Computed values

When orthorhombic Pt1 Sc1 Zn2 in Pmmn is calculated with r²SCAN, the interband imaginary permittivity ε″ at 0.5 eV is 21, the interband imaginary permittivity ε″ at 0.75 eV is 13, the interband imaginary permittivity ε″ at 1 eV is 11, the interband imaginary permittivity ε″ at 1.25 eV is 13, the interband imaginary permittivity ε″ at 1.5 eV is 21 and the interband imaginary permittivity ε″ at 2 eV is 24.
When tetragonal Pd5 Sb1 Sn1 in P4/mmm is calculated with r²SCAN, the interband imaginary permittivity ε″ at 3 eV is 9.4 and the interband imaginary permittivity ε″ at 5 eV is 5.9.
When monoclinic In1 Ir2 Si1 in P2/m is calculated with r²SCAN, the interband imaginary permittivity ε″ at 3 eV is 14 and the interband imaginary permittivity ε″ at 5 eV is 10.
We ran r²SCAN on orthorhombic Pt6 Sc5 Ti1 in Immm and found that its interband imaginary permittivity ε″ at 3 eV is 4.6 and its interband imaginary permittivity ε″ at 5 eV is 17.
We ran r²SCAN on orthorhombic O1 Zr2 in Pnnm and found that its interband imaginary permittivity ε″ at 0.5 eV is 41, its interband imaginary permittivity ε″ at 0.75 eV is 34, its interband imaginary permittivity ε″ at 1 eV is 27, its interband imaginary permittivity ε″ at 1.25 eV is 21, its interband imaginary permittivity ε″ at 1.5 eV is 17 and its interband imaginary permittivity ε″ at 2 eV is 15.
When rhombohedral Al1 Ba2 Mg6 Zn1 in R-3m is calculated with r²SCAN, the interband imaginary permittivity ε″ at 0.5 eV is 34, the interband imaginary permittivity ε″ at 0.75 eV is 50, the interband imaginary permittivity ε″ at 1 eV is 48, the interband imaginary permittivity ε″ at 1.25 eV is 41, the interband imaginary permittivity ε″ at 1.5 eV is 31 and the interband imaginary permittivity ε″ at 2 eV is 23.
When cubic Fe3 Si1 in Pm-3m is calculated with r²SCAN, the interband imaginary permittivity ε″ at 0.5 eV is 40, the interband imaginary permittivity ε″ at 0.75 eV is 31, the interband imaginary permittivity ε″ at 1 eV is 22, the interband imaginary permittivity ε″ at 1.25 eV is 23, the interband imaginary permittivity ε″ at 1.5 eV is 25 and the interband imaginary permittivity ε″ at 2 eV is 30.
We ran r²SCAN on rhombohedral Al6 Au1 Ba2 Pd1 in R-3m and found that its interband imaginary permittivity ε″ at 3 eV is 17 and its interband imaginary permittivity ε″ at 5 eV is 4.0.
We ran r²SCAN on orthorhombic Ba1 Ga2 Pd5 in Immm and found that its interband imaginary permittivity ε″ at 0.5 eV is 35, its interband imaginary permittivity ε″ at 0.75 eV is 33, its interband imaginary permittivity ε″ at 1 eV is 25, its interband imaginary permittivity ε″ at 1.25 eV is 24, its interband imaginary permittivity ε″ at 1.5 eV is 22 and its interband imaginary permittivity ε″ at 2 eV is 22.
We ran r²SCAN on ScNi2Zn in I4/mmm and found that its interband imaginary permittivity ε″ at 0.5 eV is 18, its interband imaginary permittivity ε″ at 0.75 eV is 19, its interband imaginary permittivity ε″ at 1 eV is 29, its interband imaginary permittivity ε″ at 1.25 eV is 17, its interband imaginary permittivity ε″ at 1.5 eV is 12 and its interband imaginary permittivity ε″ at 2 eV is 12.
When tetragonal Al4 Mn5 Ti1 in P4/mmm is calculated with r²SCAN, the interband imaginary permittivity ε″ at 0.5 eV is 53, the interband imaginary permittivity ε″ at 0.75 eV is 27, the interband imaginary permittivity ε″ at 1 eV is 19, the interband imaginary permittivity ε″ at 1.25 eV is 20, the interband imaginary permittivity ε″ at 1.5 eV is 18 and the interband imaginary permittivity ε″ at 2 eV is 19.
When rhombohedral Al1 C1 Ca1 in R-3m is calculated with r²SCAN+rVV10, the interband imaginary permittivity ε″ at 3 eV is 4.7 and the interband imaginary permittivity ε″ at 5 eV is 6.1.
We ran r²SCAN+rVV10 on orthorhombic Sn1 Te3 Y4 in Cmmm and found that its interband imaginary permittivity ε″ at 0.5 eV is 6.2, its interband imaginary permittivity ε″ at 0.75 eV is 4.8, its interband imaginary permittivity ε″ at 1 eV is 3.1, its interband imaginary permittivity ε″ at 1.25 eV is 4.1, its interband imaginary permittivity ε″ at 1.5 eV is 5.1 and its interband imaginary permittivity ε″ at 2 eV is 8.2.
We ran r²SCAN on hexagonal Cu1 Nb1 Ni1 in P6/mmm and found that its interband imaginary permittivity ε″ at 3 eV is 18 and its interband imaginary permittivity ε″ at 5 eV is 8.1.
We ran r²SCAN on monoclinic Ca3 Pt7 Si4 in C2/m and found that its interband imaginary permittivity ε″ at 3 eV is 13 and its interband imaginary permittivity ε″ at 5 eV is 6.4.
When BaPt4Ge12 in Im-3 is calculated with r²SCAN, the interband imaginary permittivity ε″ at 3 eV is 19 and the interband imaginary permittivity ε″ at 5 eV is 7.7.
We ran r²SCAN on ZrNiAg in P4/nmm and found that its interband imaginary permittivity ε″ at 3 eV is 19 and its interband imaginary permittivity ε″ at 5 eV is 9.8.
When Ir11Zn6B6 in Pmmm is calculated with r²SCAN, the interband imaginary permittivity ε″ at 3 eV is 13 and the interband imaginary permittivity ε″ at 5 eV is 9.6.
We ran r²SCAN on tetragonal Ca1 Rh3 Sc2 in P4/mmm and found that its interband imaginary permittivity ε″ at 3 eV is 5.9 and its interband imaginary permittivity ε″ at 5 eV is 11.
We ran r²SCAN on La2InSn5 in Pbam and found that its interband imaginary permittivity ε″ at 3 eV is 11 and its interband imaginary permittivity ε″ at 5 eV is 6.4.
We ran r²SCAN+rVV10 on LaSnTe in I4/mmm and found that its interband imaginary permittivity ε″ at 0.5 eV is 12, its interband imaginary permittivity ε″ at 0.75 eV is 7.9, its interband imaginary permittivity ε″ at 1 eV is 17, its interband imaginary permittivity ε″ at 1.25 eV is 11, its interband imaginary permittivity ε″ at 1.5 eV is 6.6 and its interband imaginary permittivity ε″ at 2 eV is 5.1.
We ran r²SCAN on hexagonal Cu1 La1 Sb1 in P-6m2 and found that its interband imaginary permittivity ε″ at 0.5 eV is 0.00, its interband imaginary permittivity ε″ at 0.75 eV is 0.02, its interband imaginary permittivity ε″ at 1 eV is 0.50, its interband imaginary permittivity ε″ at 1.25 eV is 8.8, its interband imaginary permittivity ε″ at 1.5 eV is 18 and its interband imaginary permittivity ε″ at 2 eV is 13.
When NiAuZn2 in P4/mmm is calculated with r²SCAN, the interband imaginary permittivity ε″ at 3 eV is 14 and the interband imaginary permittivity ε″ at 5 eV is 6.9.
When CaRh3GaSn in P-6m2 is calculated with r²SCAN, the interband imaginary permittivity ε″ at 3 eV is 6.7 and the interband imaginary permittivity ε″ at 5 eV is 6.2.
We ran r²SCAN on tetragonal Ag6 Ga1 Sn1 in P4/mmm and found that its interband imaginary permittivity ε″ at 3 eV is 8.2 and its interband imaginary permittivity ε″ at 5 eV is 3.9.
When L21 Cu2ZrIn is calculated with r²SCAN, the interband imaginary permittivity ε″ at 0.5 eV is 0.63, the interband imaginary permittivity ε″ at 0.75 eV is 4.0, the interband imaginary permittivity ε″ at 1 eV is 8.9, the interband imaginary permittivity ε″ at 1.25 eV is 13, the interband imaginary permittivity ε″ at 1.5 eV is 17 and the interband imaginary permittivity ε″ at 2 eV is 16.
When cubic Cr1 Mo2 Nb1 in F-43m is calculated with r²SCAN, the interband imaginary permittivity ε″ at 3 eV is 27 and the interband imaginary permittivity ε″ at 5 eV is 17.
We ran r²SCAN on orthorhombic Au1 Pt1 Sc2 in Amm2 and found that its interband imaginary permittivity ε″ at 0.5 eV is 76, its interband imaginary permittivity ε″ at 0.75 eV is 60, its interband imaginary permittivity ε″ at 1 eV is 40, its interband imaginary permittivity ε″ at 1.25 eV is 25, its interband imaginary permittivity ε″ at 1.5 eV is 15 and its interband imaginary permittivity ε″ at 2 eV is 13.
We ran r²SCAN on orthorhombic Al9 Rh4 Sc11 in Cmmm and found that its interband imaginary permittivity ε″ at 3 eV is 13 and its interband imaginary permittivity ε″ at 5 eV is 9.2.
We ran r²SCAN on hexagonal Ti1 Zn15 in P-6m2 and found that its interband imaginary permittivity ε″ at 0.5 eV is 130, its interband imaginary permittivity ε″ at 0.75 eV is 91, its interband imaginary permittivity ε″ at 1 eV is 84, its interband imaginary permittivity ε″ at 1.25 eV is 66, its interband imaginary permittivity ε″ at 1.5 eV is 58 and its interband imaginary permittivity ε″ at 2 eV is 36.
We ran r²SCAN on VRuIr2 in Ama2 and found that its interband imaginary permittivity ε″ at 3 eV is 36 and its interband imaginary permittivity ε″ at 5 eV is 11.
When tetragonal Ni1 Sb5 Ti10 in I422 is calculated with r²SCAN, the interband imaginary permittivity ε″ at 0.5 eV is 76, the interband imaginary permittivity ε″ at 0.75 eV is 48, the interband imaginary permittivity ε″ at 1 eV is 36, the interband imaginary permittivity ε″ at 1.25 eV is 31, the interband imaginary permittivity ε″ at 1.5 eV is 20 and the interband imaginary permittivity ε″ at 2 eV is 14.